r2SCAN meta-GGA run on RuGa3(001) (P42/mnm), Ga-terminated, with Ga beneath, from the bulk band edges finished: ionization potential (IP) = 4.21 eV
HSE06 hybrid DFT run on perovskite lanthanum scandate(001), terminated by 2 O, with O beneath, from the bulk band edges finished: ionization potential (IP) = 6.52 eV
r2SCAN meta-GGA run on SrCu(OH)4·H2O(10-1) (P2/c), H-terminated, with a half-occupied layer of O and Cu beneath, from the bulk band edges finished: ionization potential (IP) = 5.00 eV
r2SCAN+rVV10 run on C12H14O16Zn3 (P-1), (100) surface, ending in ZnO over H, from the bulk band edges finished: ionization potential (IP) = 7.03 eV
HSE06 hybrid DFT run on FeMo3S4(010) (P-1), FeS-terminated, with S beneath, from the bulk band edges finished: ionization potential (IP) = 5.28 eV
HSE06 hybrid DFT run on Ag2Al2TeSe3(110) (C2), Se-terminated, with Al beneath, from the bulk band edges finished: ionization potential (IP) = 6.22 eV
HSE06 hybrid DFT run on AlOCl (Pca21), (010) surface, ending in Cl over Al, from the bulk band edges finished: ionization potential (IP) = 9.00 eV
HSE06 hybrid DFT run on Cu2Al2Te3Se(110) (C2), Cu-terminated, with Te and Cu beneath, from the bulk band edges finished: ionization potential (IP) = 5.40 eV